Computed values

At the optB86b-vdW level, vanadium incorporated on the Ti sublattice (site 2 of 2) in TiSiC<sub>2</sub> (space group R3m) (1/8 substitution) (remark: doubtful) shows a total spin moment m<sub>s</sub> of the cell of 0.283 μB and a largest on-site spin moment of 0.046 μB.